We ran B1WC on Cu4P3S4 (P-1, #2) and found that its calculated Eg (direct) is 2.229 eV.

We ran PBEsol on μ-W6Fe7 (remark: doubtful) and found that its magnetic moment per atom is 0.29 μB per atom.

We ran r²SCAN on InGa2BP4 (Imm2, #44) and found that its atomic volume is 19.2 Å3/atom.

We ran HSE06 on Mo4Rh8Co3Ir (Cm) (remark: doubtful) and found that its atomic volume is 13.6 Å3/atom.

When PbSn2ZnTe4 (P4mm) is calculated with SOGGA, the density of states N(E) averaged over approximately EF ± 0.2 eV is 0.236 states/eV per atom.

When MgV2S4 (Pnnm, #58) is calculated with PET-OMat-S (machine-learned potential), the formation energy is -1.07 eV/atom.

We ran vdW-DF-cx on CdHfN2 (I41/amd, #141) (remark: doubtful: it includes the strain energy of another functional's geometry) and found that its formation energy is -1.09 eV/atom.

When Mn2Ga3 (P-3m1, #164) (-2.4% biaxial strain in the (0001) plane) is calculated with v2-sregTM, the magnetic moment per atom is 0.70 μB per atom.

When GaAl4AsSb4 (Imm2, #44) is calculated with PBEsol+D3(BJ) (remark: doubtful: it includes the strain energy of another functional's geometry), the formation energy is -0.07 eV/atom.

We ran N12 on BaIn4As2 (C2/m, #12) and found that its calculated band gap Eg is 0.00 eV.

When ZrTi3C2Se2 (P3m1, #156) is calculated with r²SCAN, the formation energy is -1.27 eV/atom.

When LaAlWO6 (P312, #149) is calculated with HSE06, the formation energy is -2.94 eV/atom.

We ran HSE03 on Mg4As2N (I4/mmm, #139) and found that its density of states N(E) averaged over approximately EF ± 0.2 eV is 0.411 states/eV per atom.

We ran LDA on Hf2Co6B (Fm-3m) and found that its density of states N(E) averaged over approximately EF ± 0.2 eV is 0.974 states/eV per atom and its largest atomic spin magnetic moment is 0.001 μB.

When Cu6InSn (P-6m2) is calculated with r²SCAN, the atomic volume is 14.0 Å3/atom.

When TaNi7 (P-6m2, #187) is calculated with PBEsol, the elastic stiffness coefficient c44 is 72.65 GPa, the polycrystalline Poisson's ratio ν (Hill average) is 0.332, the longitudinal wave velocity of the polycrystalline aggregate is 5.682 km s⁻¹, the vt (polycrystal) is 2.848 km s⁻¹ and the Debye temperature from elastic constants is 425.7 K.

We ran PBEsol on Mn6PtPd (Fm-3m, #225) and found that its ρ_calc is 11.40 g/cc, its average nearest-neighbor distance is 2.533 angstrom, its lattice constant a is 7.164 angstrom and its average nearest-neighbor distance at the 12-coordinate Mn site is 2.533 angstrom.

We ran r2SCAN+rVV10 on Zr6RuRh (I4/mmm, #139) (-1.2% biaxial strain in the (001) plane) and found that its density of states N(E) averaged over approximately EF ± 0.2 eV is 0.894 states/eV per atom, its energy relative to the unstrained structure is 3.861 meV per atom and its average in-plane stress (tensile positive) is -2.423 GPa.

We ran PBEsol on Ni5Si (Cmmm, #65) and found that its magnetic moment per atom is 0.10 μB per atom.

We ran PBEsol on Lu3CuO6 (P-1, #2) (+3% uniaxial strain along [010]) and found that its atomic volume is 12.3 Å3/atom.

When Nb2Rh3 (I4/mmm, #139) is calculated with r²SCAN (remark: doubtful: it includes the strain energy of another functional's geometry), the formation energy is -0.42 eV/atom.

When Sc3SnP2 (P63/mmc, #194) is calculated with r2SCAN+D3(BJ), the calculated band gap Eg is 0.00 eV.

We ran WC on HgSnSTe (P4/mmm, #123) (at 2 GPa) and found that its density of states N(E) averaged over approximately EF ± 0.2 eV is 0.256 states/eV per atom and its average Fermi velocity is 7.889 10⁵ m/s.

We ran r²SCAN on Na4Cd4P2BiSb (Pm) (+3.38% shear strain between [100] and [010]) and found that its energy relative to the unstrained structure is 1.746 meV per atom and its shear stress τ is 0.694 GPa.